Task: estimate the r2SCAN molecular dynamics result for the recoil ejection of H2O from the surface of α-cristobalite SiO2(101) with 4.9 single silanols per nm², then modified (added HCl: 1.2 per nm²) (kick along the outward normal to the group H2O as a whole, which has 1 O-Si bond to the surface and whose O lies 1.40 Å below the highest atom, 1.63 nm² cell at 0 K, one trajectory after a recoil of 7.274 eV) (remark: may be off, as the trajectory didn't conserve energy well).
Answer: force pulling the H2O back (at 6.38 fs) 5.52 eV/Å, force pulling the H2O back (at 13.99 fs) 3.76 eV/Å, force pulling the H2O back (at 24.44 fs) 1.81 eV/Å, force pulling the H2O back (at 39.95 fs) 0.63 eV/Å, force pulling the H2O back (at 56.24 fs) 0.39 eV/Å and force pulling the H2O back (at 76.67 fs) 0.14 eV/Å